Simulation summary

Within r2SCAN meta-GGA, KBe2B3O7 in C2/c (at 300 K) is found to have a κL along a in a single 100 nm grain of 4.8 W/m-K, a lattice thermal conductivity along the b axis within a single 100 nm grain of 4.3 W/m-K and a lattice thermal conductivity κL of an individual 100 nm crystallite along the c axis of 2.3 W/m-K.